Computed values

AgCu2Al4 [I4mm, No. 107], (100)-oriented surface, d_slab = 6.9 Å
functional: HSEsol
remark: doubtful: the cell's symmetry or starting geometry may have kept it from a lower structure
electronic density of states near the Fermi level (within about 0.2 eV): 0.283 states/eV per atom

Hf3Ge2 [P4/mbm, No. 127]
functional: DFT (PBEsol)
electronic density of states near the Fermi level (within about 0.2 eV): 0.696 states/eV per atom